Simulation summary

SevenNet-0 (machine-learned potential) run on SrCuCl4 (I4/mcm, No. 140) finished: elastic constant C44 = 8.54 GPa, Poisson's ratio (Hill average) = 0.351, longitudinal speed of sound in a polycrystal = 3.939 km/s, transverse speed of sound in a polycrystal = 1.889 km/s, elastic Debye temperature = 214.8 K
SevenNet-0 (machine-learned potential) run on TiRu2Ni3Al4 (P4mm, No. 99) finished: elastic constant C44 = 61.33 GPa, Poisson's ratio (Hill average) = 0.363, longitudinal speed of sound in a polycrystal = 6.138 km/s, transverse speed of sound in a polycrystal = 2.843 km/s, elastic Debye temperature = 405.5 K
PET-OMat-S (machine-learned potential) run on lithium potassium tungstate (I-4, No. 82) finished: elastic constant C44 = 8.08 GPa, Poisson's ratio (Hill average) = 0.371, longitudinal speed of sound in a polycrystal = 3.080 km/s, transverse speed of sound in a polycrystal = 1.397 km/s, elastic Debye temperature = 172.4 K
PET-MAD-S 1.6 (machine-learned potential) run on Ca4CdPb2 (R-3m, No. 166) finished: elastic constant C44 = 22.55 GPa, Poisson's ratio (Hill average) = 0.214, longitudinal speed of sound in a polycrystal = 3.553 km/s, transverse speed of sound in a polycrystal = 2.144 km/s, elastic Debye temperature = 222.5 K